Simulation summary

Bi1 Lu15 O64 V16 in I-4m2 by r²SCAN -> ρ 6.29 g/cm3, energy relative to the most stable decomposition products 2 meV/atom, energy of cohesion 6.55 eV per atom
Rb2MgMoO2(PO4)2 in P1 by HSE06 -> calculated band gap 3.75 eV
W2N in P63/mmc by r²SCAN+rVV10 -> equilibrium crystal shape (ECS) elongation 1, flatness of the minimum-surface-energy crystal shape 1.11, dominant facet family's share of the equilibrium crystal shape (ECS) area 20 %, average surface energy γ_avg of the Wulff particle 3.44 J m⁻², ΔE_f (5 nm particle) 0.021 eV per atom, degree of sphericity of the equilibrium crystal habit 0.96
Ga3 Ni1 V12 in Pmmm by r²SCAN -> formation enthalpy -0.22 eV per atom